Computed values

- Sr3RuO6 (space group C2/m), ε_[100] = -1.5%, uniaxial: GGA-PBEsol average volume per atom 14 Å³ per atom